formula, space group, system, functional, remark, "E_seg per Se atom (bulk → relaxed cleavage surface, negative values weaken cohesion) [eV]", relative change in relaxed W_sep vs. the pure crystal [%], relaxed W_sep (total for the two surfaces) [J/m^2]
AlN, P63mc, "cleavage through a sheet of Se on N sites in the (10-10) plane, wurtzite structure, 1.62 Se per nm² or 1 per 4 primitive cells of the plane, neutral cell, cut between atomic planes 1.79 Å apart, with Al and N outermost on both sides", r2SCAN+rVV10 on r2SCAN geometries, not checked against measurements; may depend on the slab's thickness, -5.39, -26.7, 3.84